r2SCAN run on niobium nitride (NbN) (space group Fm-3m, cubic), under a constant hydrostatic pressure of 8 GPa, in tension along [111], other stresses relaxed, stress and strain counted from the hydrostatic state (remark: in r2SCAN the structure is unstable, or nearly so, even before it's strained) finished: separation of the niobium–nitrogen neighbours most extended by the load at 37.5% applied tensile strain = 2.381 Å, separation of the niobium–nitrogen neighbours most extended by the load at 40% applied tensile strain = 2.403 Å, separation of the niobium–nitrogen neighbours most extended by the load at 42.5% applied tensile strain = 2.424 Å, separation of the niobium–nitrogen neighbours most extended by the load at 45% applied tensile strain = 2.446 Å, separation of the niobium–nitrogen neighbours most extended by the load at 47.5% applied tensile strain = 2.468 Å, separation of the niobium–nitrogen neighbours most extended by the load at 50% applied tensile strain = 2.490 Å